Calculated properties

Compound, Space group, Case, Theory, Electronic DOS in a window of about ±0.4 eV centered on the Fermi energy [states/eV per atom]
HfZr2N3, No. 12, "C2/m-ordered, unlike-pair fraction 44%", GGA-PBEsol, 0.301